{"formula": "wurtzite GaN", "case": "N-on-Ga antisite, charge -2, spin 1, about C1 symmetry, nucleus: Ga with 4 N at 1.91 to 1.93 Å, 2.69 Å from the atom with the most spin", "xc": "r²SCAN on HSE06 geometries", "remark": "the state is in doubt; the ground state is unsure; the isotropic part lacks core polarization; in a test radical the isotropic part was over 25% off the all-electron value", "isotropic ⁶⁹Ga hyperfine coupling a [MHz]": 163, "axial ⁶⁹Ga hyperfine coupling b (A∥ = a + 2b) [MHz]": 11.7}